Computed values

| formula | symmetry | theory | m(Am) [μ_B] | m(V) [μ_B] |
|---|---|---|---|---|
| LiAmVF6 | P-31c | r2SCAN+U | 5.69 | 2.06 |